Formula  Case  Method  Remark  Total energy of the corresponding bulk phase relative to the bulk m-phase (P21/c) [meV per cation]
free-standing HfO2 slab (parent phase: tetragonal P42/nmc, orientation: (110), cation layers: 6)  indexed on a 3.6 × 3.6 × 5.2 Å cell, with 1 × (O replaced by 2 Cl) on each face per 26 Å² cell  r2SCAN on r2SCAN+rVV10 geometries  not checked against measurements  147.5
vacuum-separated Hf0.5Zr0.5O2 (111) slab containing 5 cation planes and constructed from the non-centrosymmetric orthorhombic structure (space group Pca2_1)  polar axis c, Hf and Zr in alternate planes, with 5 H2O taken up on each face per 45 Å² cell  one-shot HSE06 on r2SCAN+rVV10 orbitals and geometries  not checked against measurements  66.1
a free-standing (100) film of 6 cation layers cut from cubic (Fm-3m) ZrO2  bare, held to its symmetry  r2SCAN+rVV10  not checked against measurements  138.1